Computed values

AlB2-type chromium diboride, +3% equibiaxial strain in (0001); r²SCAN; net spin moment: 0.69 μ_B/atom
orthorhombic perovskite iron(II) titanate; PBEsol+U (remark: not the ground state); net spin moment: 0.80 μ_B/atom
Ag$_2$Au$_6$Mn (C2/m, #12), -2.4% equibiaxial strain in (100); HSE; net spin moment: 0.51 μ_B/atom
BaVO3 (Pm-3m), -3% uniaxial strain along [111]; LAK (remark: doubtful); net spin moment: 0.20 μ_B/atom
V$_3$Ti$_2$N$_5$ (P$\bar{6}$m2, #187); HSE; net spin moment: 0.20 μ_B/atom
manganese(III) sulfide (R$\bar{3}$c, #167), (0001) biaxial strain, ε$_∥$ = -1.5%, ε$_⊥$ = 0; GGA-PBEsol; net spin moment: 0.00 μ_B/atom
tetragonal UNi2P2 (I4/mmm), uniaxial [110] strain of +0.75%; r²SCAN; net spin moment: 0.48 μ_B/atom
Mn$_{23}$C$_6$ (Fm$\bar{3}$m, #225), under 1.5 GPa; GGA-PBEsol (remark: doubtful: the cells may be in different spin or electronic states, so their differences needn't come from the stated change); net spin moment: 0.37 μ_B/atom
Cu$_{14}$MnGe (P4/mmm, #123); optB88-vdW; net spin moment: 0.25 μ_B/atom
IrFe$_4$Ti (F$\bar{4}$3m, #216), AFM ↑↑↓↓; DFT-LDA; net spin moment: 0.00 μ_B/atom
NiPt$_4$Fe$_4$ (I4/mmm, #139), under 16 GPa; DFT-LDA; net spin moment: 1.25 μ_B/atom
chromium(III) fluoride (Pm$\bar{3}$m, #221); r2SCAN-L; net spin moment: 0.75 μ_B/atom
CoIr$_2$Sc (P4/mmm, #123); HSE; net spin moment: 0.62 μ_B/atom
Ni$_4$Pt$_4$RuFe (P4mm, #99), +1.5% equibiaxial strain in (110); HSEsol; net spin moment: 0.85 μ_B/atom
WCoPt2 (P4/mmm); v2-sregTM (remark: not the ground state); net spin moment: 0.44 μ_B/atom
PdCoPt2 (P4/mmm); AM05+SOC; net spin moment: 0.71 μ_B/atom